First-principles data

Task: estimate the r2SCAN+rVV10 result for Tl2USb2S6 in P-1.
Answer: effective electron mass along a direction 2° from [010] 6.0 m₀

Task: estimate the r2SCAN+U result for AgCo(SeO₃)₂ in #33.
Answer: calculated minimum direct band gap 1.72 eV

Task: estimate the r2SCAN meta-GGA result for CaMg2Rh in Pnma.
Answer: density of states at the Fermi energy 0.45 per eV per atom

Q: What does r2SCAN+rVV10 give for Rb4VSe4 in P42/nmc?
A: The formation energy per atom is -1.3 eV per atom.

Q: What does r2SCAN shifted to the HSE06 gap give for AgCuInF₆ in #15?
A: The static refractive index n(0) is 1.55, the high-frequency dielectric constant is 2.41, the n at 589 nm is 1.58, the static electronic birefringence is 0.073, the birefringence value (Δn) at λ = 589 nm is 0.097 and the ν_d is 20.

Q: What does r2SCAN meta-GGA give for YZrRu₆B₄ in #47 (remark: metallic, and in good metals electrons carry most of the heat)?
A: The ratio of bulk to shear moduli (K/G) is 2.24, the longitudinal speed of sound is 6.69 km/s, the S-wave velocity V_S is 3.54 km/s, the average speed of sound is 3.95 km/s, the Θ_D is 503 K and the lower limit of lattice thermal conductivity is 1.4 W/(m·K).

Q: What does r2SCAN+rVV10 give for AgGe₃Te₄ in #44?
A: The interband imaginary permittivity ε″ at 0.5 eV is 55, the interband imaginary permittivity ε″ at 0.75 eV is 35, the interband imaginary permittivity ε″ at 1 eV is 29, the interband imaginary permittivity ε″ at 1.25 eV is 39, the interband imaginary permittivity ε″ at 1.5 eV is 52 and the interband imaginary permittivity ε″ at 2 eV is 42.

Q: What does r2SCAN meta-GGA give for Cu₂AsS₃ in #36?
A: The first-neighbor distance r(As–S) is 2.23 Å and the first-neighbor distance r(Cu–S) is 2.25 Å.

Q: What does r2SCAN meta-GGA give for MgCN₂ (magnesium cyanamide) in #166?
A: The m* of holes parallel to the (001) plane is 1.7 m₀ and the hole effective mass along [001] is 1.4 m₀.

Task: estimate the r2SCAN meta-GGA result for AgCu₃Se₃ in #148.
Answer: wavelength at the reflectance minimum 570 nm and minimum reflectance of the dip 14 %

Q: What does r2SCAN meta-GGA give for BaAu₈Zn₄ in #139?
A: The interband imaginary permittivity ε″ at 0.5 eV is 91, the interband imaginary permittivity ε″ at 0.75 eV is 85, the interband imaginary permittivity ε″ at 1 eV is 61, the interband imaginary permittivity ε″ at 1.25 eV is 40, the interband imaginary permittivity ε″ at 1.5 eV is 26 and the interband imaginary permittivity ε″ at 2 eV is 15.

Task: estimate the r2SCAN+rVV10 result for GeAsP in P1.
Answer: mean atomic volume 22 Å3/atom